rMS-RPBEl predicts that orthorhombic CuGeO<sub>3</sub> (Pmma) (remark: not the ground state) has a net spin moment of 0.00 μ_B/atom.

r²SCAN+rVV10 predicts that CoTeMoO<sub>6</sub> (P2<sub>1</sub>2<sub>1</sub>2) (remark: not the ground state) has a net spin moment of 0.33 μ_B/atom.

HSE06 hybrid DFT gives EuNiSi<sub>2</sub> (Cmcm) (remark: not the ground state) a net spin moment of 1.74 μ_B/atom.

r2SCAN meta-GGA predicts that SrReF<sub>6</sub> (Fm-3m) has a net spin moment of 0.38 μ_B/atom.

HSE06 hybrid DFT gives the (110) surface of Fe<sub>5</sub>Ga (C2/m) (10.4 Å film) a net spin moment of 2.41 μ_B/atom.

DFT (PBEsol) gives the (110) surface of Hf3Mn2Fe (P4/mmm) (8.8 Å film) a net spin moment of 0.57 μ_B/atom.

r2SCAN meta-GGA predicts that ZrCo<sub>2</sub>Al (Pm-3m) has a net spin moment of 0.31 μ_B/atom. Experiment gives ZrCo2Al (L2_1, Fm-3m) a saturation moment per atom of 0.152 μB.

DFT-LDA gives the (110) surface of CrAl<sub>4</sub> (I4/m) (9.1 Å film) a net spin moment of 0.11 μ_B/atom.

DFT (PBEsol) gives the (110) surface of MnBiO<sub>4</sub> (I4<sub>1</sub>/amd) (10.2 Å film) a net spin moment of 0.33 μ_B/atom.

HSE06 hybrid DFT predicts that the (010) surface of Hf<sub>2</sub>TiIrO<sub>8</sub> (Cmm2) (10.1 Å film) has a net spin moment of 0.08 μ_B/atom.

vdW-DF predicts that a (100) film of TiAu (about 14 Å thick, with Cu for the outermost Au) has a net spin moment of 0.43 μ_B/atom.

DFT (PBEsol) gives MnRuIr<sub>4</sub> (P2/m) a net spin moment of 0.23 μ_B/atom.

optPBE-vdW predicts that the (110) surface of FePd4 (I4/m) (4.3 Å film) has a net spin moment of 0.92 μ_B/atom.

DFT (PBEsol) gives the (100) surface of CoNi3 (Imm2) (4.9 Å film) a net spin moment of 1.01 μ_B/atom.

HSE12 gives the (10-10) surface of KCrS2 (P-3m1) (6.2 Å film) a net spin moment of 0.75 μ_B/atom.

r2SCAN meta-GGA gives the (100) surface of Rb<sub>2</sub>VCl<sub>3</sub>F (Immm) (8.4 Å film) (remark: not the ground state) a net spin moment of 0.43 μ_B/atom.